Calculated properties

At the r2SCAN level, an O atom (bonded to 2 Ga and 1 Zn; 2.78 Å from the defect) at an O vacancy holding one H (charge +1; as H on metal; the missing O was bonded to 1 Ga and 3 Zn; nearest metals Ga at 1.8 Å, Zn at 2.1 Å, Zn at 2.3 Å, Zn at 2.8 Å and Zn at 2.9 Å) in amorphous InGaZnO4 quenched at 270 K/ps (remark: not checked against measurements; a learned potential made the glass; without the cell's charged background, about 0.2 eV higher per unit of positive charge; with the core hole its sign may differ) shows an initial-state chemical shift of the O 1s binding energy from its mean in the defect-free film of 0.12 eV and an initial-state oxygen 1s core-electron binding energy minus that of the same atom without the defect of 0.05 eV.